First-principles data

r²SCAN-D4/SMD//B3LYP-D4 predicts that the Si–H bond-breaking reaction of the model silicon cluster Si(SiH₃)₂(OH)-H with OH⁻ in water (3 extra explicit H2O, [etchant] = 1 M, associative pathway) (remark: this method missed its lab check) has a G_rel of the reactant complex (RC) at 25 °C, with the infinitely separated reactants set to zero of -18.9 kJ/mol, a ΔG of TS1 for Si-O bond formation at 25 °C with respect to the separate reactants of 36.8 kJ/mol, a relative Gibbs energy of the intermediate adduct (25 °C, separated reactants taken as zero) of 16.6 kJ/mol, a ΔG(separated reactants → TS2) at 25 °C (2 H transfers with Si–H bond breaking) of 27.2 kJ/mol and a relative free energy of the product complex (PC) at 25 °C, with the sum of the isolated reactants set to zero of -90.0 kJ/mol.
PBE0-D3(BJ)/SMD//B3LYP-D4 predicts that the aqueous cleavage of the Si-O bond of Si(OH)2-O in the ring Si(OH)2O(Si(OH)2O) (a cluster model of strained SiO2) by HF (3 extra explicit H2O, [etchant] = 1 M, associative pathway) (remark: this method missed its lab check) has a G_rel of the reactant complex (RC) at 25 °C, with the infinitely separated reactants set to zero of 4.6 kJ/mol, a G(TS1) − G(separated reactants) for Si–F bond formation with H transfer at 25 °C of 25.1 kJ/mol, a relative Gibbs energy of the intermediate adduct (25 °C, separated reactants taken as zero) of -20.0 kJ/mol and a relative free energy of the product complex (PC) at 25 °C, with the sum of the isolated reactants set to zero of -93.0 kJ/mol.
ωB97M-V/SMD//B3LYP-D4 predicts that Si–Si bond cleavage by water in the Si cluster model Si(OH)₃-SiH₂OH in the aqueous phase (in neat water with 3 additional explicit waters, associative route) (remark: this method missed its lab check) has a G_rel of the reactant complex (RC) at 25 °C, with the infinitely separated reactants set to zero of 5.6 kJ/mol, a Gibbs free energy of the first intermediate (adduct) relative to the separated reactants at 25 °C of 85.1 kJ/mol, a Gibbs free energy change from the separated reactants to the second intermediate, an adduct, at 25 °C of 45.9 kJ/mol, a Gibbs energy of the third transition state relative to the separated reactants (Si-Si breaks and H transfer, 25 °C) of 106.6 kJ/mol, a free energy of the third intermediate, with the bond cleaved and a new group attached to the centre, with respect to the isolated reactants at 25 °C of 57.9 kJ/mol and a ΔG(isolated reactants → TS4 with 3 H transfers) at 25 °C of 73.6 kJ/mol.
ωB97M-V/C-PCM//B3LYP-D4 gives the breaking of the Ge-O bond in a cluster model of GeO₂, GeCl₂(OH)-OGeH₃, on reaction with F⁻ in the aqueous phase (3 extra explicit H2O, [etchant] = 1 M, associative pathway) (remark: this method missed its lab check) a G_rel of the reactant complex (RC) at 25 °C, with the infinitely separated reactants set to zero of 18.1 kJ/mol, a ΔG of TS1 for Ge-F bond formation at 25 °C with respect to the separate reactants of 21.9 kJ/mol, a Gibbs free energy of the first intermediate (adduct) relative to the separated reactants at 25 °C of -21.0 kJ/mol, a relative free energy of TS2 at 25 °C (Ge-O bond formation, separated reactants taken as zero) of -9.5 kJ/mol, a Gibbs free energy change from the separated reactants to the second intermediate, an adduct, at 25 °C of -19.4 kJ/mol and a Gibbs free energy of TS3 (3 H transfers) relative to the separated reactants at 25 °C of 13.2 kJ/mol.
ωB97M-V/C-PCM//B3LYP-D4 gives the aqueous cleavage of the Si-Si bond of Si(OH)F-Si on an edge of a ten-atom cage cut from silicon and capped with H, as on a (100) face (a cluster model of silicon) by HF2⁻ (3 further explicit waters, etchant at 1 mol/L, associative path) (remark: this method missed its lab check) a G_rel of the reactant complex (RC) at 25 °C, with the infinitely separated reactants set to zero of 18.2 kJ/mol, a ΔG of TS1 for Si-F bond formation at 25 °C with respect to the separate reactants of 24.8 kJ/mol, a Gibbs free energy of the first intermediate (adduct) relative to the separated reactants at 25 °C of 11.9 kJ/mol, a free energy of the Si–Si cleavage transition state TS2 at 25 °C relative to the reactants at infinite separation of 26.5 kJ/mol, a relative free energy of the bond-cleaved second intermediate bearing a new group on its center (25 °C, sum of isolated reactants set to zero) of 21.3 kJ/mol and a G_rel of the 3rd TS (H transfer, T = 25 °C, zero at separated reactants) of 25.5 kJ/mol.
ωB97M-V/C-PCM//B3LYP-D4 predicts that Ti–N bond scission by NH₃(aq) in the Ti(OH)₃-NHTi(OH)₃ cluster model of an oxidized Ti nitride surface (3 additional explicit H₂O, etchant at 1 mol L⁻¹, path starting with binding of the new group at the metal center) (remark: this method missed its lab check; includes the metal's uptake of water; the metal may hold too few waters; forms with a further bridge, which can be much lower, were left out) has a G_rel of the reactant complex (RC) at 25 °C, with the infinitely separated reactants set to zero of -35.0 kJ/mol, a ΔG of TS1 for Ti-N bond formation at 25 °C with respect to the separate reactants of 9.7 kJ/mol, a ΔG of the intermediate vs. separated reactants (bond intact, new ligand other than H2O on the metal, 25 °C) of -22.1 kJ/mol, a G_rel(TS2) at 25 °C (Ti–N bond rupture, isolated reactants = 0) of -6.6 kJ/mol and a relative free energy of the product complex (PC) at 25 °C, with the sum of the isolated reactants set to zero of -72.3 kJ/mol.
LC-ωPBE-D3(BJ)/SMD//B3LYP-D4 gives the breaking of the Ga-As bond in a cluster model of GaAs, Ga(OH)₂(H₂O)-AsH₂, on reaction with HF in the aqueous phase (3 additional explicit H₂O, etchant at 1 mol L⁻¹, path starting with binding of the new group at the metal center) (remark: this method missed its lab check; includes the metal's uptake of water; the metal may hold too few waters) a G_rel of the reactant complex (RC) at 25 °C, with the infinitely separated reactants set to zero of -9.5 kJ/mol, a ΔG of TS1 for Ga-F bond formation at 25 °C with respect to the separate reactants of 36.4 kJ/mol, a ΔG for forming the first intermediate, with the bond unbroken and a new non-water ligand on the metal, from the separate reactants at 25 °C of -27.6 kJ/mol, a ΔG‡(TS2, H transfer) measured from the separated reactants at 25 °C of 38.9 kJ/mol, a free energy of intermediate 2, with the bond unbroken and a new non-aqua ligand on the metal centre, relative to the isolated reactants at 25 °C of -4.6 kJ/mol and a ΔG‡ for Ga-As bond cleavage via TS3 measured from the separated reactants at 25 °C of 0.2 kJ/mol.
ωB97M-V/SMD//B3LYP-D4 predicts that the aqueous cleavage of the Ge-O bond of GeH2(GeH3)-OH (a cluster model of germanium) by F⁻ (3 extra explicit H2O, [etchant] = 1 M, associative pathway) (remark: this method missed its lab check) has a G_rel of the reactant complex (RC) at 25 °C, with the infinitely separated reactants set to zero of 28.7 kJ/mol, a relative Gibbs energy of the intermediate adduct (25 °C, separated reactants taken as zero) of 46.0 kJ/mol and a relative free energy of the product complex (PC) at 25 °C, with the sum of the isolated reactants set to zero of 34.7 kJ/mol.
PBE0-D3(BJ)/SMD//B3LYP-D4 gives the breaking of the Si-N bond in a cluster model of SiCN, Si(CH₃)₂(NH₂)-NHSiH₃, on reaction with HF in the aqueous phase (3 extra explicit H2O, [etchant] = 1 M, associative pathway) (remark: this method missed its lab check) a G_rel of the reactant complex (RC) at 25 °C, with the infinitely separated reactants set to zero of -13.4 kJ/mol, a ΔG of TS1 for Si-F bond formation at 25 °C with respect to the separate reactants of 12.7 kJ/mol, a Gibbs free energy of the first intermediate (adduct) relative to the separated reactants at 25 °C of -21.1 kJ/mol, a Gibbs free energy change from the separated reactants to the second intermediate, an adduct, at 25 °C of 27.1 kJ/mol, a TS3 free energy vs. free reactants (H transfer with Si-N bond rupture, 25 °C) of 29.6 kJ/mol and a relative free energy of the product complex (PC) at 25 °C, with the sum of the isolated reactants set to zero of -51.7 kJ/mol.
r²SCAN-D4/SMD//B3LYP-D4 gives water-induced Sn–O bond scission in aqueous Sn(OH)₃-OSn(OH)₃ (a molecular model of SnO₂) (no further explicit waters, etchant at 1 mol/L, hydrolysis) (remark: this method missed its lab check; includes the metal's uptake of water; the metal may hold too few waters; forms with a further bridge, which can be much lower, were left out) a G_rel of the reactant complex (RC) at 25 °C, with the infinitely separated reactants set to zero of -18.6 kJ/mol, a Gibbs free energy of activation for Sn–O bond cleavage at 25 °C relative to the separated reactants of 18.6 kJ/mol and a relative free energy of the product complex (PC) at 25 °C, with the sum of the isolated reactants set to zero of 13.9 kJ/mol.
ωB97M-V/SMD//B3LYP-D4 predicts that water-induced rupture of the Ge–Ge bond in the model SiGe cluster GeH(GeH₃)(SiH₃)-GeH₃ in aqueous medium (direct mechanism in pure water, no adduct, 3 extra explicit H2O) (remark: this method missed its lab check) has a G_rel of the reactant complex (RC) at 25 °C, with the infinitely separated reactants set to zero of 19.1 kJ/mol, a Gibbs energy of the first transition state relative to the separated reactants (2 Ge-O bonds form and Ge-Ge breaks, 25 °C) of 174.7 kJ/mol, a relative Gibbs energy ΔG of the intermediate (bond cleaved, incoming group bound to the central atom, 25 °C, separated reactants as zero) of 166.6 kJ/mol and a relative free energy of the product complex (PC) at 25 °C, with the sum of the isolated reactants set to zero of 44.2 kJ/mol.
LC-ωPBE-D3(BJ)/SMD//B3LYP-D4 predicts that the wet-etch step in which aqueous HF₂⁻ breaks the Ge-O bond of the SiGe oxide model Ge(OH)₃-OSi(OH)₃ (3 extra explicit H2O, [etchant] = 1 M, associative pathway) (remark: this method missed its lab check) has a G_rel of the reactant complex (RC) at 25 °C, with the infinitely separated reactants set to zero of 2.0 kJ/mol, a ΔG of TS1 for Ge-F bond formation at 25 °C with respect to the separate reactants of 21.5 kJ/mol, a relative Gibbs energy of the intermediate adduct (25 °C, separated reactants taken as zero) of 7.5 kJ/mol, a ΔG‡ of the second TS (Ge–O scission with H transfer, 25 °C) measured from the separated reactants of 28.1 kJ/mol and a relative free energy of the product complex (PC) at 25 °C, with the sum of the isolated reactants set to zero of -11.2 kJ/mol.
ωB97M-V/C-PCM//B3LYP-D4 gives Si–N bond cleavage by aqueous HF₂⁻ in the silicon nitride cluster model Si(OH)₃-NH₂ (3 extra explicit H2O, [etchant] = 1 M, associative pathway) (remark: this method missed its lab check) a G_rel of the reactant complex (RC) at 25 °C, with the infinitely separated reactants set to zero of 12.1 kJ/mol, a ΔG of TS1 for Si-F bond formation at 25 °C with respect to the separate reactants of 37.9 kJ/mol, a relative Gibbs energy of the intermediate adduct (25 °C, separated reactants taken as zero) of -26.2 kJ/mol, a G_rel(TS2) at 25 °C (Si–N bond rupture, isolated reactants = 0) of -17.2 kJ/mol and a relative free energy of the product complex (PC) at 25 °C, with the sum of the isolated reactants set to zero of -45.1 kJ/mol.
ωB97M-V/C-PCM//B3LYP-D4 gives the splitting in aqueous solution, by the F⁻ anion with the NH₄⁺ cation, of the Si–N bond in the Si(NH₂)₂F-NHSiH₃ cluster used to model silicon nitride (associative mechanism, 3 additional explicit waters, preformed etchant complex at 1 mol/L) (remark: this method missed its lab check) a G_rel of the reactant complex (RC) at 25 °C, with the infinitely separated reactants set to zero of 25.0 kJ/mol, a ΔG of TS1 for Si-F bond formation at 25 °C with respect to the separate reactants of 41.0 kJ/mol, a Gibbs free energy of the first intermediate (adduct) relative to the separated reactants at 25 °C of 4.5 kJ/mol, a ΔG‡(TS2, H transfer) measured from the separated reactants at 25 °C of 32.9 kJ/mol, a Gibbs free energy change from the separated reactants to the second intermediate, an adduct, at 25 °C of 19.1 kJ/mol and a ΔG‡ for Si-N bond cleavage via TS3 measured from the separated reactants at 25 °C of 22.3 kJ/mol.
ωB97M-V/C-PCM//B3LYP-D4 predicts that the aqueous cleavage of the Si-N bond of Si(NH2)3-NHSiH3 (a cluster model of silicon nitride) by HF with H3PO4 (3 further explicit waters, etchant at 1 mol/L, its parts already together, associative path) (remark: this method missed its lab check) has a G_rel of the reactant complex (RC) at 25 °C, with the infinitely separated reactants set to zero of 4.7 kJ/mol, a Gibbs free energy of the first intermediate (adduct) relative to the separated reactants at 25 °C of -67.4 kJ/mol, a Gibbs free energy change from the separated reactants to the second intermediate, an adduct, at 25 °C of -47.7 kJ/mol, a relative Gibbs energy of the third transition state (Si-O bond formation, 25 °C, separated reactants = 0) of -27.8 kJ/mol, a Gibbs free energy of the third intermediate (adduct) relative to the separated reactants at 25 °C of -63.8 kJ/mol and a ΔG of adduct intermediate IM4 with respect to the separate reactants at 25 °C of -120.9 kJ/mol.
r²SCAN-D4/SMD//B3LYP-D4 predicts that water-induced Si–Cl scission in SiCl₂(OH)-Cl under aqueous conditions (in neat water with 3 additional explicit waters, associative route) (remark: this method missed its lab check) has a G_rel of the reactant complex (RC) at 25 °C, with the infinitely separated reactants set to zero of 2.6 kJ/mol, a ΔG of TS1 for Si-O bond formation at 25 °C with respect to the separate reactants of 34.9 kJ/mol, a Gibbs free energy of the first intermediate (adduct) relative to the separated reactants at 25 °C of 14.6 kJ/mol, a Gibbs free energy change from the separated reactants to the second intermediate, an adduct, at 25 °C of 0.0 kJ/mol, a ΔG‡ for Si-Cl bond cleavage via TS3 measured from the separated reactants at 25 °C of 1.5 kJ/mol and a relative free energy of the product complex (PC) at 25 °C, with the sum of the isolated reactants set to zero of -48.4 kJ/mol.